Q: What does r²SCAN give for tetragonal InAu$_{4}$Ag$_{4}$ in I4/mmm?
A: The high-frequency edge of the phonon DOS is 154 1/cm, the phonon band centre is 90 1/cm, the Debye temperature from the mean phonon frequency is 173 K, the width of the widest forbidden frequency range between phonon bands is 0 1/cm, the zero-point energy (ZPE) is 16.8 meV atom⁻¹ and the c$_{V}$(298 K) is 0.165 J/g·K.

Q: What does r²SCAN give for orthorhombic Ta$_{2}$Ba$_{2}$TeO$_{10}$ in Pbca?
A: The high-frequency edge of the phonon DOS is 877 1/cm, the maximum longitudinal phonon frequency at the Gamma point is 877 1/cm, the phonon band centre is 354 1/cm, the Debye temperature from the mean phonon frequency is 679 K, the width of the widest forbidden frequency range between phonon bands is 61 1/cm and the zero-point energy (ZPE) is 65.8 meV atom⁻¹.